An In atom (bonded to 6 O; 3.96 Å from the defect) at interstitial H (charge -1; as a hydroxyl; nearest metals Zn at 2.5 Å, Ga at 2.5 Å, In at 2.6 Å, In at 2.7 Å and Zn at 3.0 Å) in low-density amorphous structure of InGaZnO4 at 5.24 grams per cubic centimetre was studied in DFT (r2SCAN) (remark: such values missed their lab check, which had only other elements; a learned potential made the glass; metals trap two of the electrons, and in HSE06 such forms are almost never as stable as charge +1; includes a lasting rearrangement of the glass), where its ¹¹⁵In C_Q equals -235 MHz and its electric field gradient asymmetry parameter equals 0.47.

Within rev-vdW-DF2//r²SCAN+rVV10, the reaction O-H* + SiMe3(NC4H8) → O-SiMe2(NC4H8)* + CH4 (first ligand exchange) on amorphous SiO2 with a surface OH concentration of 4.1 per nm² (periodic surface cell, 1.45 nm²) (remark: not checked against measurements; one patch of a glass that a learned potential made; the reference surface relaxed to a lower form) is found to have a reactant adsorption energy (negative if bound) of -1.11 eV, an energy change on going from the separated reactants to the separated products of -1.70 eV, a best-site reaction energy including product desorption, from separated reactants to separated products (best of the sites found) of -2.21 eV, a pre-desorption reaction energy, from separated reactants to adsorbed products of -1.80 eV and an energy needed to release the adsorbed product into the gas phase of 0.10 eV.